First-principles data

| formula | system | theory | remark | result |
|---|---|---|---|---|
| three-pulse thermal ALD process for WSi2 with WCl6 first, SiCl4 second and H2 third on Si-terminated tetragonal WSi2(112) | doses: 10 Pa for 2 s then 100 Pa for 10 s then 100 Pa for 10 s, with 5 s purges | a mean-field microkinetic model on optB88-vdW//rev-vdW-DF2 (worse than guessing on published processes) | this model missed its lab check; some by-products' volatility is assumed; saturation is unsure, as dense layers rebuild the surface; etching; that may be false, as this functional puts deposition too far uphill | net Si GPC at 400 °C -1.3 atoms/nm²; net W GPC at 400 °C -0.65 atoms/nm² |
| thermal ALD of TiSi2 on Si-terminated C54-TiSi2(111) from Ti(CH3CH(CH3)O)4, then Si2Cl6, then H2 | doses: 10 Pa for 2 s then 100 Pa for 10 s then 100 Pa for 10 s, with 5 s purges | a mean-field microkinetic model on rev-vdW-DF2 (worse than guessing on published processes) | this model missed its lab check; the model has no sink for the precursor's carbon, so any that stays limits growth; saturation is unsure, as dense layers rebuild the surface; no growth of TiSi2, with solid TiC favoured; that may be false, as this functional puts deposition too far uphill; not yet steady | net Si GPC at 200 °C 0.0059 atoms/nm²; net Ti GPC at 200 °C 0.00 atoms/nm² |
| thermal ALD of TaSi2 on Si-terminated TaSi2(10-12) from Ta((CH3)3CN)(N(CH3)2)3, then Si2Cl6, then H2 | doses: 10 Pa for 2 s then 100 Pa for 10 s then 100 Pa for 10 s, with 5 s purges | a mean-field microkinetic model on r2SCAN+rVV10//rev-vdW-DF2 (worse than guessing on published processes) | this model missed its lab check; growth from the precursor alone may be false; the model has no sink for the precursor's carbon, so any that stays limits growth; some by-products' volatility is assumed; saturation is unsure, as dense layers rebuild the surface; no growth of TaSi2, with solid Si3N4 favoured; that may be false, as this functional puts deposition too far uphill | net Si GPC at 100 °C 0.00 atoms/nm²; net Ta GPC at 100 °C 0.00 atoms/nm²; net Si GPC at 200 °C 0.00 atoms/nm²; net Ta GPC at 200 °C 0.00 atoms/nm² |
| thermal ALD of TiSi on Si-terminated TiSi(210) (axes b < c < a) from TiBr4, then SiHCl3, then H2 | doses: 10 Pa for 2 s then 100 Pa for 10 s then 100 Pa for 10 s, with 5 s purges | a mean-field microkinetic model on optB88-vdW//rev-vdW-DF2 (worse than guessing on published processes) | this model missed its lab check; etching; that may be false, as this functional puts deposition too far uphill | net Si GPC at 300 °C -0.70 atoms/nm²; net Ti GPC at 300 °C -0.70 atoms/nm² |